First-principles data

A surface O atom (bonded to H and Hf, and to C of the adsorbate; 0.8 Å above the adsorbate-free surface's top heavy atom) beside intact adsorbed HCHO on a-HfO2 (6.7 OH/nm²) (coverage 0.84 per nm²) was studied in r2SCAN+rVV10 (remark: one small patch, and a learned potential made the glass; at best metastable, as a reacted form is lower; a bond of the surface opens), where its O–H bond length equals 0.97 Å, its O–Hf bond length equals 2.44 Å and its bond length between surface O and adsorbate C equals 1.47 Å. Within r2SCAN+rVV10, a surface O atom (bonded to H and 2 Zr; donating an H bond to Cl; 0.3 Å below the adsorbate-free surface's top heavy atom) beside intact adsorbed BCl3 on hydroxylated monoclinic ZrO2(-111), with 4.5 bridging OH per nm² (coverage 0.75 per nm²) (remark: a bond of the surface opens) is found to have an O–H bond length of 0.96 Å, a shortest O–Zr bond of 2.18 Å, a longest O-Zr bond distance of 2.30 Å and a H···Cl hydrogen-bond length (as donor) of 2.30 Å. Within r2SCAN+rVV10, an O atom (in C6H15O3Ti; bonded to H and Ti; accepting an H bond from O) of the adsorbed product of the step O-Ti(OiPr)3* + H2O → O-Ti(OH)(OiPr)2* + iPrOH (earlier: Ti(OiPr)4 binds at O-H and loses OiPr as iPrOH) on a-InGaZnO4 (6.9 OH/nm²) (coverage 0.86 per nm²) (remark: one small patch, and a learned potential made the glass; the surface is metastable, as it has a lower form; the product may have lower forms) is found to have an O–H bond length of 0.96 Å, an O–Ti bond length of 1.92 Å, a r(H···A) as hydrogen-bond acceptor from O–H of 1.74 Å and a height z (z = 0 at the top heavy atom of the adsorbate-free surface) of -0.8 Å. A surface O atom (bonded to H and 2 Zn; donating an H bond to O; 0.2 Å above the adsorbate-free surface's top heavy atom) beside the adsorbed product of the step O-ZnEt* + H2O2 → O-Zn(OEt)* + H2O (earlier: ZnEt2 binds at O-H and loses Et as C2H6) on hydroxylated (0001) surface of wurtzite ZnO with 5.6 bridging OH groups per nm² (coverage 0.92 per nm²) was studied in r2SCAN+rVV10 (remark: the slab has an unscreened polarization field; the product may have lower forms), where its O–H bond length equals 0.99 Å, its O–Zn bond length equals 2.01 Å and its H···O hydrogen-bond length (as donor) equals 1.87 Å. Within r2SCAN+rVV10, an O atom (in Cl3HOW; bonded to H and W; accepting an H bond from O) of the adsorbed product of the step O-WCl4* + H2O → O-WCl3(OH)* + HCl (earlier: WCl5 binds at O-H and loses Cl as HCl) on hydroxylated α-Al2O3(0001) (15.3 bridging OH/nm²) (coverage 0.73 per nm²) (remark: the product may have lower forms) is found to have an O–H bond length of 0.97 Å, an O–W bond length of 1.91 Å, a r(H···A) as hydrogen-bond acceptor from O–H of 2.01 Å and a height z (z = 0 at the top heavy atom of the adsorbate-free surface) of 2.3 Å.